Simulation summary

## V_O with added H near the a-HfO2/a-SiO2 interface (model 2), 1.0 Å into the amorphous HfO2 from interface 1
HISS results
remark: one site in one model; a metastable level in HSE06; the passivant doesn't stay bonded at the defect; its depth differs with its charge; the same calculation in HSE06 missed its lab check
thermodynamic transition level ε(+2/+1) relative to the valence band maximum of amorphous HfO2: 2.23 eV